Q: What does SevenNet-0 (machine-learned potential) give for a neutral C vacancy in Si2CGe in P3m1 (36-atom cell, from the pure elements) (remark: doubtful: it relaxed to a cell whose proportions differ from the given one's by over 8%)?
A: The formation energy is -1.04 eV.

Task: estimate the PBE result for a neutral S-site vacancy (V_S) (site 3 of 5) in Mg3 S5 Se1 Zn3 in P3m1, no. 156 (36-site supercell, all Δμ = 0 relative to the elemental phases).
Answer: formation energy 4.15 eV

Q: What does PBE give for neutral interstitial Sn (Sn_i) in ordered Ge0.75Sn0.25 in P-4m2, no. 115 (32-atom cell, Sn-rich growth conditions)?
A: The formation energy is 2.60 eV.

Q: What does PBE give for a neutral interstitial Cu atom (Cu_i) in Cd1 F6 Sn1 in R-3, no. 148 (32-site supercell, all Δμ = 0 relative to the elemental phases) (remark: doubtful)?
A: The formation energy is 2.07 eV.

Task: estimate the PBEsol result for a neutral B-site vacancy (V_B) (site 1 of 3) in Al1 B5 N6 in R3, no. 146 (48-site supercell, all Δμ = 0 relative to the elemental phases).
Answer: formation energy 7.90 eV

Task: estimate the PBEsol result for neutral interstitial Ge (Ge_i) in Ge1 Si2 in Cm, no. 8 (36-atom cell, Ge-rich growth conditions) (remark: doubtful).
Answer: formation energy 2.70 eV

Task: estimate the SevenNet-0 (machine-learned potential) result for a neutral Sn-site vacancy (V_Sn) (site 1 of 2) in Mg1 O6 Sn2 Zn1 in R3, no. 146 (40-site supercell, all Δμ = 0 relative to the elemental phases).
Answer: formation energy 9.32 eV

Q: What does MACE-MPA-0 (machine-learned potential) give for a neutral S-site vacancy (V_S) (site 1 of 3) in a sheet of ordered HfS1.5Se0.5 (36-site supercell, all Δμ = 0 relative to the elemental phases)?
A: The formation energy is 2.83 eV.

Q: What does PBEsol give for a neutral Si vacancy (next to 3 Ge, 5 Mo and 2 Si) in Mo3GeSi5 in Fmm2 (27-atom cell, from the pure elements)?
A: The formation energy is 2.94 eV.

Task: estimate the SevenNet-l3i5 (machine-learned potential) result for a neutral H interstitial in trigonal Te in P3121 (27-atom cell, from the pure elements).
Answer: formation energy 0.62 eV

Q: What does PET-OMat-S (machine-learned potential) give for neutral interstitial Al (Al_i) in dhcp Al (48-site supercell, all Δμ = 0 relative to the elemental phases)?
A: The formation energy is 2.58 eV.

Task: estimate the PET-OMat-S (machine-learned potential) result for a neutral In-site vacancy (V_In) (site 3 of 4) in Al1 In2 N2 P1 in Cm, no. 8 (36-site supercell, all Δμ = 0 relative to the elemental phases).
Answer: formation energy 3.74 eV